Simulation summary

Rb2HgTe2 (Ibam, No. 72) by r²SCAN -> density ρ 4.91 g cm⁻³, signed distance to the hull of all other phases (positive above) -40 meV atom⁻¹, cohesive energy of the solid 2.22 eV atom⁻¹
cubic BaF2 (Fm-3m) by r²SCAN -> heat of formation -4.2 eV atom⁻¹ [expt.: formation enthalpy = -288.9 kcal/mol, or -4.176 eV/atom (298 K)]